Simulation summary

Within r²SCAN, orthorhombic Sc3Zr2Al3 [#71] is found to have a density of states at the Fermi level of 0.77 per eV per atom.